DFT results

DFT-PBEsol run on LiZr2N3 (lithium zirconium nitride) (C2/m) finished: volumetric mass density = 5.57 g/cm³
r2SCAN+rVV10 run on LiSr2CuH6 (lithium strontium copper hydride) (I4/m), ISPIN = 1 finished: volumetric mass density = 3.91 g/cm³, cohesive energy E_c = 2.87 eV per atom
DFT-r2SCAN run on CrTiO5 (P4/n) finished: volumetric mass density = 3.49 g/cm³, formation energy with respect to competing phases = 35 meV atom⁻¹, cohesive energy E_c = 5.55 eV per atom
DFT-r2SCAN run on LiCa2Ta3O10 (I-4m2) finished: volumetric mass density = 6.27 g/cm³, formation energy with respect to competing phases = 84 meV atom⁻¹, cohesive energy E_c = 6.75 eV per atom
DFT-r2SCAN run on SrCaPb2Te4 (strontium calcium lead telluride) (P4/mmm) finished: volumetric mass density = 6.22 g/cm³, formation energy with respect to competing phases = 10 meV atom⁻¹, cohesive energy E_c = 3.56 eV per atom
r2SCAN+rVV10 run on CsSrPSe2S2 (Pnma) finished: volumetric mass density = 3.77 g/cm³, cohesive energy E_c = 3.86 eV per atom
r2SCAN+rVV10 run on barium tetrafluoroborate (I4/m) finished: volumetric mass density = 2.69 g/cm³, formation energy with respect to competing phases = 50 meV atom⁻¹, cohesive energy E_c = 5.48 eV per atom
DFT-r2SCAN run on Pd6Tl2B (palladium thallium boride) (Fm-3m) finished: volumetric mass density = 12.47 g/cm³, formation energy with respect to competing phases = -45 meV atom⁻¹, cohesive energy E_c = 4.20 eV per atom, electronic DOS g(E_F) = 0.41 per eV per atom